Computed values

Within PET-OMAD-S (machine-learned potential), Pt₂SeS (Fmmm, no. 69) (uniaxially strained by -2.25% along [100]) is found to have an energy relative to the unstrained cell of 3.428 meV/atom and a uniaxial stress, positive in tension of -2.433 GPa. Within MACE-MPA-0 (machine-learned potential), MoP₂ (Cmc2₁, no. 36) (+2.25% [001]/[010] shear strain) is found to have an energy relative to the unstrained cell of 2.832 meV/atom and a shear stress of 2.814 GPa.